First-principles data

| formula | symmetry | functional | magnetic moment [μB per atom] |
|---|---|---|---|
| Pb₂ReO₄F₃ | P1 | r2SCAN+rVV10 | 0.0 |